DFT results

When Al on Ga's site next to a vacancy of N in wurtzite GaN [P63mc] (net spin 0 μB at charge +3 and 1 μB at charge +2) is calculated with r2SCAN (remark: one charge is never the lowest (negative U); the pair isn't bound at some charges; such values missed their lab check), the FWHM at 0 K of the luminescence from electron capture by a centre of charge +3 is 0.40 eV.